Simulation summary

When LaMgFeAl2 in P4/mmm is calculated with DFT-r2SCAN, the electrons per atom (filled shells, La 5d) is 2.6, the band centre from the Fermi level (filled shells, La 5d) is -1.99 eV, the electrons per atom (filled shells, La 4f) is 0.1, the band centre from the Fermi level (filled shells, La 4f) is -1.39 eV, the electrons per atom (filled shells, Fe 3d) is 7.1 and the band centre from the Fermi level (filled shells, Fe 3d) is -2.25 eV.